Simulation summary

| formula | symmetry | case | method | remark | formation enthalpy [eV] |
|---|---|---|---|---|---|
| RaIn2P2 (radium indium phosphide) | P63/mmc, #194 | neutral In vacancy (V_In), supercell size: 30 atoms, reference: pure elements | DFT-r2SCAN | - | 3.49 |
| Zn7S4Se3 | R3, #146 | neutral antisite Se on the S sublattice (Se_S) (site 1 of 2), supercell size: 28 atoms, reference: pure elements | DFT (LDA) | doubtful: it includes the strain energy of another functional's geometry | 0.31 |
| Sr3CaFe4O12 (strontium calcium iron oxide) | Amm2, #38 | neutral Sr vacancy (V_Sr) (site 1 of 3), supercell size: 40 atoms, reference: pure elements | DFT-HSE06 | doubtful: it includes the strain energy of another functional's geometry | 9.55 |
| ZrRuAl intermetallic | Cmcm, #63 | neutral Ru vacancy (V_Ru), supercell size: 36 atoms, reference: pure elements | DFT-HSE06 | doubtful: it includes the strain energy of another functional's geometry | 2.64 |
| TiRu3P2 (titanium ruthenium phosphide) | Pmc21, #26 | neutral antisite Ru on the P sublattice (Ru_P) (next to 8 Ru and 1 Ti), supercell size: 24 atoms, reference: pure elements | vdW-DF3-opt1 | doubtful: it includes the strain energy of another functional's geometry | 3.37 |
| YAu5 intermetallic | F-43m, #216 | neutral Y vacancy (V_Y), 24-atom simulation cell, Y-rich chemical potentials | DFT (LDA) | doubtful: it includes the strain energy of another functional's geometry | 4.30 |
| Zn5Cd2S6Se | R3m, #160 | neutral S vacancy (V_S) (site 5 of 6), supercell size: 42 atoms, reference: pure elements | DFT-HSE06 | - | 3.51 |
| Nb7TaAsP7 | P2, #3 | neutral Nb vacancy (V_Nb) (site 1 of 5), supercell size: 32 atoms, reference: pure elements | PET-OMAD-S (machine-learned potential) | - | 4.00 |
| AuRbS2O8 | P-1, #2 | neutral O vacancy (V_O) (site 1 of 4), supercell size: 36 atoms, reference: pure elements | DFT-PBEsol | - | 1.43 |
| LaZrGe (lanthanum zirconium germanide) | P4/nmm, #129 | neutral antisite Zr on the La sublattice (Zr_La), supercell size: 24 atoms, reference: pure elements | DFT-PBEsol | - | 0.50 |
| CaRh3Sn2 | P6mm | neutral Rh vacancy, 36-atom cell, from the pure elements | PET-MAD-S 1.6 (machine-learned potential) | - | 1.05 |
| Ca6ZrSe8 (calcium zirconium selenide) | Fm-3m, #225 | neutral Se vacancy (V_Se) (6-fold site), supercell size: 30 atoms, reference: pure elements | DFT-r2SCAN | - | 5.06 |
| CsCdZn3As3 | Pmm2 | neutral Zn interstitial, 32-atom cell, from the pure elements | TM | doubtful: it includes the strain energy of another functional's geometry | 1.38 |
| Y8SiSe3S4 | R-3m, #166 | neutral interstitial Y (Y_i), supercell size: 32 atoms, reference: pure elements | r2SCAN+D3(BJ)-ATM | - | 5.86 |
| Sn2Pb3SeTe4 | Cm, #8 | neutral Pb vacancy (V_Pb) (site 2 of 3), supercell size: 30 atoms, reference: pure elements | DFT-PBEsol | - | 1.54 |
| YInI6 (yttrium indium iodide) | - | neutral I vacancy (V_I) in a sheet, supercell size: 32 atoms, reference: pure elements | DFT-HSE06 | - | 1.83 |
| Au4In3Sb (gold indium antimonide) | I4/mmm, #139 | neutral Au vacancy (V_Au) (next to 4 In and 2 Sb), supercell size: 32 atoms, reference: pure elements | DFT-PBEsol | - | 0.46 |
| TiAgAl3 intermetallic | R3m, #160 | neutral Al vacancy (V_Al) (next to 3 Ag and 9 Al), supercell size: 35 atoms, reference: pure elements | DFT-r2SCAN | - | 1.07 |
| In5AgS4Se4 | P-42m, #111 | neutral In vacancy (V_In) (next to 4 S), supercell size: 28 atoms, reference: pure elements | DFT-PBEsol | - | 3.65 |
| YTi2Al4 | I4/mmm | neutral Ti vacancy, 28-atom cell, from the pure elements | r2SCAN+rVV10 | - | 2.64 |
| MoIr4Cu3Al4 | C2 | neutral Ir vacancy (next to 5 Al, 4 Cu, 2 Ir and 1 Mo), 36-atom cell, from the pure elements | DFT-r2SCAN | - | 2.48 |
| Mg2La3Al7 intermetallic | R-3m, #166 | neutral La vacancy (V_La) (20-fold site), supercell size: 48 atoms, reference: pure elements | DFT-r2SCAN | - | 2.22 |
| AuCu2Sn3 intermetallic | P-3m1, #164 | neutral Sn vacancy (V_Sn) (site 1 of 3), supercell size: 36 atoms, reference: pure elements | r2SCAN+D3(BJ)-ATM | - | 1.73 |
| AlB3P4 | R3m, #160 | neutral B vacancy (V_B) (site 2 of 3), supercell size: 32 atoms, reference: pure elements | PET-OMAD-S+D3(BJ) (machine-learned potential) | - | 3.45 |